clean TiN(100) vs. a-SiO2 with 4.1 OH/nm², initial uptake of MoOF4 after the inhibitor acetylacetone (enol) (100 Pa; a layer with a one-molecule gap in each cell wherever it stays), under 10 Pa of precursor
functional: transition-state theory on rev-vdW-DF2//r2SCAN+rVV10 (no better than guessing on published processes)
remark: this method missed its lab check on sticking probabilities; first steps on ideal surfaces, not a film's selectivity; one patch of a glass that a learned potential made; the slab has a lower form; this approach missed its lab check on selectivity; uptake on TiN(100) may be too high
log10 of the uptake rate on TiN(100) over that on SiO2 at 250 °C: 0.7
log10 of the uptake rate on TiN(100) over that on SiO2 at 400 °C: 1.5
log10 of the uptake rate on TiN(100) over that on SiO2 at 550 °C: 2.1